Computed values

Q: What does r2SCAN give for NiPtGe2 [Pmc21]?
A: The absorptive part of the interband relative permittivity at 0.5 eV is 61, the absorptive part of the interband relative permittivity at 0.75 eV is 43, the absorptive part of the interband relative permittivity at 1 eV is 28, the absorptive part of the interband relative permittivity at 1.25 eV is 24, the absorptive part of the interband relative permittivity at 1.5 eV is 24 and the absorptive part of the interband relative permittivity at 2 eV is 24.